Computed values

r2SCAN on HSE06 geometries predicts that Si incorporated on the Y sublattice (Si$_{Y}$) in C-type Y$_2$O$_3$ (charge 0, spin 1/2, on the Y site with 6 O at a mean 2.28 Å, about C1 symmetry, nucleus: O with 4 Y at 2.23 to 2.30 Å, 4.26 Å from the atom with the most spin, mean of 2 alike) (remark: this charge is never the stable one) has an oxygen-17 quadrupole coupling constant (QCC) of -1.07 MHz and a spin density integrated over the atom's Voronoi cell of 0.063 electrons.

r²SCAN gives B in an interstitial position (B$_{i}$) in ceria (CeO$_2$) (Fm-3m, #225) a QTAIM charge of the B atom with the defect in the +3 charge state of 2.37 e.

r²SCAN gives N incorporated on the O sublattice (N$_{O}$) in anatase TiO$_2$ (total spin moment of 1 μB in the 0 charge state and 0 μB in the -1 charge state) (remark: one charge is never the lowest (negative U); such energies were too low in their lab check) a classical (Franck-Condon) emission energy for radiative electron capture at charge 0 of 0.50 eV and a vertical photoionization energy for electron emission from charge state -1 of 2.46 eV.

r²SCAN predicts that polar orthorhombic (Pca2_1) Hf$_{0.5}$Zr$_{0.5}$O$_2$, La on 12.5% of cation sites, Ti on 6.25% of cation sites, compensating O vacancies on 3.12% of O sites (unstressed, disorder represented by a single Hf$_{13}$Zr$_{13}$La$_4$Ti$_2$O$_{62}$ quasirandom cell) has a direction-averaged clamped-strain static permittivity of 26.1, an ε$_a$ at fixed strain (static, long axis) of 22.7, a clamped static relative permittivity along b of 26.1 and an ε$_{33}$^S (static, polar axis c) of 29.7.

rev-vdW-DF2 gives RhCl adsorbed on Si-terminated MnP-type RhSi(011) (axes b < a < c) precovered with 7.6 Cl per nm² (1.58 nm² cell) (remark: the surface itself rearranges; the layer rearranges into a higher form than its reference, and a lower one may exist) a net atoms-in-molecules (AIM) charge of the adsorbate of -0.86 e, an adsorption-induced work function change of 0.02 eV and a highest unscaled harmonic adsorbate frequency ω$_{max}$ of 345 1/cm.

transition-state theory with Eckart tunneling on PBE0-D3(BJ)//ωB97X-D3(BJ) predicts that the gas-phase reaction Hf(MeCp)2(CH3)2 + cyclo[NHSiH2NHSiH2] → Hf(NHSiH2NHSiH2CH3)(MeCp)2(CH3) (second reactant: a molecular model of a silazane ring of two Si; surface modeled: silicon nitride) (remark: not checked against measurements; a structure keeps a stray imaginary mode) has a log10 of the high-pressure-limit rate constant (cm³ molecule⁻¹ s⁻¹) at 100 °C of -24.0, a log10 of the high-pressure-limit rate constant (cm³ molecule⁻¹ s⁻¹) at 200 °C of -22.7, a log10 of the high-pressure-limit rate constant (cm³ molecule⁻¹ s⁻¹) at 300 °C of -21.7 and a log10 of the high-pressure-limit rate constant (cm³ molecule⁻¹ s⁻¹) at 400 °C of -21.1.

r²SCAN predicts that an O vacancy near the interface of HfO2/SiO2 on Si(001) (model 2) (0.8 Å deep in a-SiO$_2$ from interface 1 (top (001) surface of Si)) (remark: one site in one model; shallow levels aren't counted) has a single stable charge state over the full range of E$_F$ in the Si gap of 0.00 e.

PBEsol gives wurtzite AlN with 16.7% Ca and 16.7% Zr on the cation sublattice (Al$_{32}$Ca$_8$Zr$_8$N$_{48}$ SQS (one configuration), (0001) film strained biaxially by +1%, homogeneous +P to -P or reverse switching through the layered hexagonal structure) (remark: the same calculation in r2SCAN+rVV10 missed its lab check; real films switch at far lower fields) a forward-switching intrinsic E$_c$, from the steepest gradient of the energy–polarization path of 20.5 MV/cm and an ideal coercive field from the steepest point of the switching energy profile, backward of 20.7 MV/cm.

HSE06 on r2SCAN geometries gives an O atom (bonded to 3 In and 1 Ga; 3.42 Å from the defect) at an O vacancy holding one H (charge -1; as H on metal; the missing O was bonded to 2 In and 2 Zn; nearest metals In at 1.6 Å, In at 2.0 Å, Zn at 2.1 Å, Zn at 3.2 Å and Zn at 3.5 Å) in a-In–Ga–Zn–O with cation ratio In:Ga:Zn = 5:1:3 (remark: such values missed their lab check; a learned potential made the glass; metals trap two of the electrons, and in HSE06 such forms are almost never as stable as charge +1) an oxygen-17 quadrupolar coupling C_Q of -2.85 MHz.

HISS predicts that Si_C near the SiO$_2$/4H-SiC polar-face interfaces (model 3) (z = 5.8 Å on the 4H-SiC side of interface 2 (C-face (000-1) 4H-SiC against SiO$_2$), bonded to 4 Si atoms) (remark: one site in one model; one charge is only metastable; the same calculation in HSE06 missed its lab check) has a trap energy E$_T$ − E$_V$ for the +2/+1 transition, with E$_V$ of 4H-SiC of -0.22 eV.

HSE06 gives Ti incorporated on the Ga sublattice (Ti$_{Ga}$) in cubic GaP (total spin moment of 0 μB in the +1 charge state and 1 μB in the 0 charge state) a mass-weighted structural difference ΔQ = (Σ m$_i$ ΔR_i²)^½ between charge states +1 and 0 of 1.18 amu^½ Å and a maximum displacement of any atom between the q = +1 and q = 0 geometries of 0.05 angstrom.

LAK ΔSCF on r2SCAN geometries predicts that an O atom (neighbours Ga at 1.93 Å (which has 4 O), In at 2.17 Å (5 O), In at 2.19 Å (5 O), In at 2.20 Å (5 O); 3.79 Å from the defect) at an O vacancy holding one H (charge +1; as H on metal; the missing O was bonded to 3 In; nearest metals In at 2.0 Å, In at 2.5 Å, In at 3.2 Å, In at 3.3 Å and Ga at 3.5 Å) in a-In–Ga–Zn–O with cation ratio In:Ga:Zn = 3:2:1 (remark: not checked against measurements; a learned potential made the glass; without the cell's charged background, about 0.2 eV higher per unit of positive charge) has a XPS chemical shift ΔE$_b$ of the O 1s level relative to its mean in the defect-free film of 0.62 eV.

PBEsol (partly with r2SCAN force constants) + T-matrix and Boltzmann transport predicts that a Te substitutional (Te$_{Ge}$) in diamond-cubic Ge (with 1 × 10²⁰ cm⁻³ of charge-neutral defects) (remark: the same calculation in r2SCAN missed its lab check; from a small supercell, whose images affect the defect strongly; the host's gap nearly or wholly closes in this functional; the force constants are rough) has a lattice thermal conductivity at 300 K with defect scattering from the mass difference only of 43.1 W/(m·K) and a lattice thermal conductivity at 300 K with defect scattering from force-constant changes only of 36.8 W/(m·K).

LDA on r2SCAN+rVV10 geometries predicts that an unsupported 6-cation-layer Hf$_{0.5}$Zr$_{0.5}$O$_2$ (101) slab cleaved from the tetragonal P42/nmc phase (indexed on a 3.6 × 3.6 × 5.2 Å cell, Hf and Zr in alternate planes, with 2 H2O taken up on each face, doped with 1 Ge for Hf per 45 Å² cell, dopants in the second cation layer at the face with the higher vacuum level before doping) (remark: not checked against measurements) has a ΔE$_{sol}$(Ge) (rutile GeO$_2$ in, monoclinic HfO$_2$ out) of -0.032 eV per Ge.

RPBE//r2SCAN+rVV10 predicts that the reaction H2Se(g) → SeH* + H* (dissociative adsorption; SeH goes to the In atom and H to the As atom) at two bonded surface atoms (bare In and bare As) on clean (110)-oriented InAs surface (in-plane supercell area 1.57 nm²) (remark: not checked against measurements) has a ΔE$_{ads}$ before reaction (negative if bound) of -0.26 eV and a product energy referenced to the separated reactants of -0.50 eV.

TASK on r2SCAN geometries gives Mo_Zn-doped Zn$_2$SnO$_4$ (P$_{4122}$) at 3.12% Zn-site occupancy, 7.7×10²⁰ cm⁻³ (ordered array of neutral impurities, 6 nearest-neighbor O, pure host's r2SCAN lattice, spin-orbit coupling neglected) (remark: the same calculation in HSE06 missed its lab check) a calculated change in the gap between the host-like VBM and CBM on doping of -0.002 eV.

DD-r2SCAN gives W in an interstitial position (W$_{i}$) in α-Al$_2$O$_3$ (R-3c, #167) (N↑ − N↓ equivalent to 1 μB at q = +3 and 2 μB at q = +2, higher-lying local minimum at q = +3) (remark: one charge is never the lowest (negative U); the same atoms are lower as another defect) a mass-weighted structural difference ΔQ = (Σ m$_i$ ΔR_i²)^½ between charge states +3 and +2 of 0.99 amu^½ Å and a maximum displacement of any atom between the q = +3 and q = +2 geometries of 0.10 angstrom.

ωB97X-D3(BJ) gives the gas-phase ligand metathesis Sc(N(CH$_3$)$_2$)3 + BH$_3$ → ScH(N(CH$_3$)$_2$)2 + BH$_2$N(CH$_3$)$_2$ a first reactant's reacting Sc–N bond length of 2.00 angstrom, a Mayer's bond order for the reacting scandium-nitrogen bond in the first-listed reactant of 0.88, a Hirshfeld stockholder charge of the first reactant's scandium atom of 0.68 e, a second reactant's reacting B–H bond length of 1.20 angstrom, a MBO(B–H) for the reacting bond in the second reactant of 0.98 and a B Hirshfeld charge (reactant 2) of 0.18 e.

r2SCAN+rVV10 gives the reaction O-H* + SiH(NMe2)3 → O-SiH(NMe2)2* + HNMe2 (first ligand exchange) on hydroxylated wurtzite ZnO(0001), with 5.6 bridging OH per nm² (1.08 nm² cell) (remark: this method missed its lab check on barriers; a higher saddle may lie on the way; a more strongly bound state lies off this path; the polar slab has an unscreened field) an energy barrier measured from the adsorbed state of 0.81 eV.

HSE06 gives Al incorporated on the Sr sublattice (Al$_{Sr}$) in orthorhombic SrBi$_2$Ta$_2$O$_9$ (Cmc2$_1$, #36) (Δμ$_i$ = 0 for all elements, relative to the elemental phases) (remark: not checked against measurements) an E$_{form}$ (E$_F$ at midgap) of 1.58 eV, a ground-state defect charge for E$_F$ − E$_V$ = E$_g$/2 of 1 e and a formation energy at the VBM for charge state +1 of -0.30 eV.

rev-vdW-DF2 gives the bimolecular surface step Co(tmeda)(CH$_3$)Cl* + H* → Co(tmeda)Cl* + CH$_4$* on Co(0001) (tmeda: tetramethylethylenediamine) (remark: this method puts whole depositions too far uphill; a pose with a barely broken bond is lower) a reaction energy E$_{rxn}$, non-interacting separate adsorbates of -0.46 eV.

r²SCAN gives wurtzite AlN with 8.33% Mg and 8.33% Hf on the cation sublattice (Al$_{40}$Mg$_4$Hf$_4$N$_{48}$ SQS (one configuration), (0001) film strained biaxially by +1%, homogeneous +P to -P or reverse switching through the layered hexagonal structure) (remark: the same calculation in r2SCAN+rVV10 missed its lab check; real films switch at far lower fields) a forward-switching intrinsic E$_c$, from the steepest gradient of the energy–polarization path of 25.6 MV/cm and an ideal coercive field from the steepest point of the switching energy profile, backward of 25.0 MV/cm.

HSE06 predicts that N on O's site near the interface of amorphous Al2O3 on amorphous InGaZnO4 (2.7 Å into the amorphous InGaZnO4 from interface 2) (remark: one site in one model; shallow levels aren't counted; the defect moves or rebonds away from this site; includes a wider rearrangement of the stack; a more oxidized form may be more stable) has a stable charge state at the a-InGaZnO$_4$ VBM of 5 e.

PBEsol ΔSCF on HSE06 geometries predicts that an N atom (bonded to 4 Si at 1.79 to 1.93 Å; 4.4 Å from the defect's centre; 0.6 Å into the amorphous Si2N2O from the interface) at an N vacancy (charge +1; 3.2 Å into the amorphous Si2N2O from the interface) in a stack of (001)Si/Si$_2$N$_2$O structure (remark: atoms' shifts narrowly missed their lab check; one small model of the interface) has an E$_B$ − ⟨E$_B$⟩ for N 1s (average taken inside the amorphous Si$_2$N$_2$O without the defect) of 1.29 eV, a nitrogen 1s chemical shift excluding final-state screening, referred to the average photoemission line inside the amorphous Si$_2$N$_2$O film without the defect of 1.79 eV and a N 1s final-state shift, referenced to the mean peak position in the interior of the pristine amorphous Si$_2$N$_2$O of -0.50 eV.